Computed values

Ga2Al3N3P2 [R3m, rhombohedral] by GGA-PBEsol => power reflection coefficient at 589 nm 21.39 %, RI at 589 nm 2.705, Im(ñ) at 589 nm 0.193, RI at 193 nm 2.134, Im(ñ) at 193 nm 2.231
C16Co3CrNO14 [P21/m, monoclinic], under an applied pressure of 2 GPa by HSE06 => computed lowest direct band-gap energy E_dir 2.908 eV
Mg2Zn3Te2O3 [P1, triclinic] by r²SCAN => cell volume per atom 17.4 Å³/atom
GeSb4STe6 [P-3m1] by r2SCAN+rVV10 => length of lattice vector a 4.221 angstrom, lattice parameter c 23.73 angstrom, density 6.156 g/cm^3, average nearest-neighbor distance 2.967 angstrom
ZrMn6GaGe5 [P-6m2, hexagonal] by r²SCAN => electronic density of states near the Fermi level (within about 0.4 eV) 0.407 states/eV per atom, spin polarization near the Fermi level -3.83 %, max. atomic spin moment ms 2.353 μ_B
FrLiHgS2 [I-4m2, tetragonal] by r²SCAN => CBM effective mass 0.21 m0
Ir2CoPdSi2 [P3m1, trigonal], ε_biax = -3% in the (0001) plane, all other strains zero by r²SCAN => computed electronic band gap 0.00 eV
C9H5F3MoO3 [P1], at 4 GPa by rVV10 (remark: doubtful) => CBM effective mass 8.44 m0
Sr2PtAuGa12 [I4/mmm, tetragonal], biaxially strained by +3% in the (100) plane by GGA-PBEsol => electronic density of states near the Fermi level (within about 0.4 eV) 0.298 states/eV per atom, strain energy 11.62 meV per atom, mean in-plane stress σ∥ (positive = tensile) 3.204 GPa
CeSc2In3 [P4/mmm, tetragonal] by GGA-PBEsol => softest optical mode frequency at q = 0 (negative if unstable) 66.23 1/cm
TiMoCo [P3m1, trigonal] by GGA-PBEsol => electronic density of states near the Fermi level (within about 0.2 eV) 1.270 states/eV per atom, Fermi-surface average of vF 2.311 10⁵ m/s, spin polarization near the Fermi level -8.99 %, max. atomic spin moment ms 0.505 μ_B
ZrScRu7 [Cm], on the lattice of ZrScFe7 by r²SCAN => electronic density of states near the Fermi level (within about 0.2 eV) 1.046 states/eV per atom
Mg5NiIn [P4/mmm, tetragonal], ε_biax = +1.5% in the (001) plane, all other strains zero by N12 => electronic density of states near the Fermi level (within about 0.2 eV) 0.389 states/eV per atom, strain energy 2.760 meV per atom, mean in-plane stress σ∥ (positive = tensile) 1.608 GPa
Ti2BAs [Cmcm], on the lattice of Zr2BAs by LDA => electronic density of states near the Fermi level (within about 0.2 eV) 0.577 states/eV per atom
NaIn2Br3 [Immm, orthorhombic], Immm ordering by SevenNet-l3i5 (machine-learned potential) => cell volume per atom 35.0 Å³/atom
Ba2AgSbO6 [I4/m], +2.4% uniaxial strain along [001] by HSE06 => ⟨ε⊥⟩ -0.583 %